Crystal; Symmetry; System; Functional; V/N [Å³ per atom]
TlBa2PCl2; P-6m2, #187; uniaxial strain ε = -2.25% along [1-100]; r2SCAN meta-GGA; 34.6
Mn2C; Pnnm, #58; 90° spin spiral; DFT (PBEsol); 9.0
Sc3Ti5C8; R-3m; -; PET-OMat-S (machine-learned potential); 11.1
AuPt5; Cmmm, #65; -; TM; 15.4
CdZn3Pt4Hf4; P-1, #2; -; r2SCAN meta-GGA; 17.4
Pb2NiSr; Cmcm, #63; at 1.5 gigapascals; PET-OMAD-S (machine-learned potential); 25.4
GaCoLaSi; Cmcm, #63; -; HSE06 hybrid DFT; 18.6
Zn3Al3Si2TaO14; P321, #150; -; r2SCAN meta-GGA; 10.6
Ca6Si2NF; Fm-3m, #225; -; r2SCAN meta-GGA; 21.6
In2Al2NPAs2; Aem2, #39; -; r2SCAN meta-GGA; 21.2
BeCd3S2Te2; Pm, #6; -; r2SCAN meta-GGA; 26.9
AlMn; Pm-3m, #221; (001)-plane biaxial strain: +1.6%; MS1; 12.8